First-principles data

## Ag<sub>2</sub>HgSnSTe<sub>3</sub> (Cm), under an applied pressure of 6 GPa
r2SCAN results
calculated energy band gap: 0.58 eV

## Zr<sub>2</sub>CuAl<sub>2</sub> (P4/mbm), at the lattice parameters of Zr<sub>2</sub>AuAl<sub>2</sub>
HISS results
calculated energy band gap: 0.00 eV

## barium disilicide (BaSi<sub>2</sub>) (P6/mmm), -3% biaxial (11-20) strain at constant perpendicular cell length
HSE06 results
calculated energy band gap: 0.00 eV
experimental value: unstrained BaSi2 (phase not stated): band gap = 1.3 eV (indirect, approximate)

## CaClI (P3m1)
HSE06 results
calculated energy band gap: 5.00 eV

## K2NiF4-type Rb<sub>2</sub>MgF<sub>4</sub>, +3% strain along [100], no Poisson relaxation
HSE06 results
calculated energy band gap: 8.28 eV

## InAlSb2 (P-4m2), +1.6% biaxial strain in the (001) plane, other dimensions held
HSE06 results
calculated energy band gap: 0.95 eV

## PdIn2 (I4/mcm), +1.6% biaxial strain in the (100) plane
HSE06 results
calculated energy band gap: 0.00 eV

## KLaSe2 (P63/mmc)
HSE06 results
calculated energy band gap: 3.03 eV